Calculated properties

amorphous Ta2O5 with 4.7 OH per nm², reaction [C2H3O2]H* + Hf(NMe2)4 → [C2H3O2]Hf(NMe2)3* + HNMe2 (Hf(NMe2)4 = tetrakis(dimethylamido)hafnium) at a full inhibitor layer of acetic acid (bound by AcOH + OH* → C2H3O2* + H2O; 3.9 per nm²), less one molecule per cell,, 1.27 nm² cell, gas at 10 Pa
functional: transition-state theory on r2SCAN+rVV10
remark: not checked against measurements; one patch of a glass that a learned potential made; the slab has a lower form; with estimated vibrations
log10 of the prefactor of the reaction from the adsorbed state in s⁻¹ (250 °C): 13.1
log10 of the rate constant of the reaction from the adsorbed state in s⁻¹ (250 °C): 10.1

gas-phase reaction Al(C2H5)Br2 → AlHBr2 + C2H4
functional: CCSD(T)//PBE0-D3(BJ)
remark: the same calculation in ωB97M-V missed its lab check on main-group barriers
activation enthalpy at 298 K (one step): 154.3 kJ/mol